Ba2Mg5Pb3 (P-4m2) was studied in r2SCAN, where its bulk modulus B equals 34 GPa.

The (2-1-11) surface of WAlSi (P3212) was studied in LDA, where its surface energy per unit area equals 2.4 J m-2.

ordered MnGa0.5Al0.5 (No. 47) was studied in r2SCAN, where its atomic volume equals 14 Å^3/atom.

Cu3NbSe2S2 (No. 35) was studied in HSE06, where its computed band gap equals 2.3 eV.

The (100) surface of BaIn2 (Imma) (slab: large) was studied in r2SCAN, where its E_ads(O) from r2SCAN equals -1.36 eV.

Fe3Al (No. 194) was studied in r2SCAN, where its mass density equals 6.59 g/cm3, its energy relative to competing phases equals 50 meV atom⁻¹, its cohesion energy equals 4.53 eV/atom and its density of states at the Fermi energy equals 0.46 per eV per atom. In experiments on Fe3Al (Fm-3m), the density is 6.648 g/cm³ (X-ray).

Within PBEsol, beta-Zn2V2O7 (C2/m) is found to have a mass density of 4.34 g/cm3 and an energy relative to competing phases of 23 meV atom⁻¹.

Li2ZnSnO4 (No. 119) was studied in r2SCAN, where its formation energy from the elements equals -1.9 eV/atom.